First-principles data

compound	space group	theory	permittivity at 633 nm (ε1)	permittivity at 633 nm (ε2)
Ti$_{2}$Ru$_{3}$Al intermetallic	P4/mmm	r2SCAN	21	24
ZrNbSn intermetallic	I4/mmm	r2SCAN	-2.1	24